Computed values

[DFT (r2SCAN)] CaLa2ThN4 in I4/mmm: electron band mass = 0.37 m_0
[r2SCAN+U] Na2GaCrO4 in No. 10: electron band mass = 1.60 m_0